| formula | space group | case | method | remark | ΔE_sub [eV] |
|---|---|---|---|---|---|
| A15 IrNb3 | - | Bi on the Nb site, 1 in 24 | DFT-HSE06 | - | 1.96 |
| CoFe7 | Pmmm | Ga on the Co site, 1 in 4 | MACE-MPA-0 (machine-learned potential) | - | -0.11 |
| W3Se2Te4 | P3m1 | As substituting for Se (site 2 of 2), 1 in 8 | rVV10 | - | 1.21 |
| AlMn2 | I4/mmm | Re on the Mn site, 1 in 18 | DFT (LDA) | doubtful: it includes the strain energy of another functional's geometry | 0.36 |
| Al2MgO4 | I41/amd | As on the O site, 1 in 16 | MACE-MPA-0 (machine-learned potential) | - | 9.74 |
| Al2Ni6Y3 | Im-3m | Zn on the Al site, 1 in 8 | GAM | - | 0.59 |
| Sn3Pb4Se2Te5 | Cm | Sb on the Pb site (site 4 of 4), 1 in 12 | r2SCAN+rVV10 | - | 1.57 |
| Ba4Ta2O9 | P63/m | Hf substituting for Ba (site 2 of 3), 1 in 8 | MACE-MPA-0 (machine-learned potential) | - | -1.03 |
| CsCl-type CoSi | Pm-3m | Cd on the Co site, 1 in 16 | DFT-r2SCAN | - | 5.60 |
| Sn2Sc6Si | P31m | Y on the Sc site (12-fold site), 1 in 18 | DFT-PBEsol | - | 0.39 |
| Sr2ZnAl3 | Cm | Ba substituting for Sr (site 2 of 2), 1 in 8 | DFT-PBEsol | - | 0.13 |
| Ag2SrGeS4 | I222 | Cu on the Ag site, 1 in 8 | SG4 | - | -0.10 |
| In4CuAg3Te8 | P-4 | Cd on the In site (site 2 of 3), 1 in 8 | MACE-MPA-0 (machine-learned potential) | - | 0.02 |
| AlZnCu2Te4 | I-42m | S on the Te site, 1 in 16 | MACE-MPA-0 (machine-learned potential) | - | -0.46 |
| ZrHf3S7Se | Pm | Pt on the Hf site (site 2 of 3), 1 in 6 | HSE06+D3(BJ) | doubtful: it includes the strain energy of another functional's geometry | 5.05 |
| Ga2Pd3Ba | P6/mmm | Si on the Ga site, 1 in 12 | DFT-PBEsol | - | 0.09 |